Q: What does r2SCAN give for orthorhombic MgHgTe₂ (magnesium mercury telluride) [Pmn2₁]?
A: The formation energy from the elements is -0.6 eV atom⁻¹.

Q: What does HSE06 give for trigonal Sc₂Zr₃N₄ (scandium zirconium nitride) [P3̄m1] (remark: doubtful: it includes the strain energy of another functional's geometry)?
A: The formation energy from the elements is -1.8 eV atom⁻¹.

Experimentally, LaAlO3 (R-3c) has a formation enthalpy of -3.7185 eV/atom (298 K).
Q: What does PBEsol give for monoclinic LaAlO₃ (lanthanum aluminum oxide) [C2/c]?
A: The formation energy from the elements is -3.3 eV atom⁻¹.

Task: estimate the r2SCAN result for tetragonal Ir-Rh-Al compound Ir₄RhAl₅ [P4/mmm].
Answer: formation energy from the elements -1.1 eV atom⁻¹

Q: What does PBEsol give for monoclinic YO₂ (yttrium oxide) [C2/m]?
A: The formation energy from the elements is -3.1 eV atom⁻¹.

Q: What does vdW-DF2 give for Sc2Ti2Ge2N [I4/mmm] (remark: doubtful: it includes the strain energy of another functional's geometry)?
A: The formation energy from the elements is -0.9 eV atom⁻¹.

Task: estimate the r2SCAN result for tetragonal Pb₃PdO₄ (lead palladium oxide) [I4/mmm].
Answer: formation energy from the elements -0.9 eV atom⁻¹

Q: What does PBEsol give for Ir5RhAl6 [Cmmm]?
A: The formation energy from the elements is -1.0 eV atom⁻¹.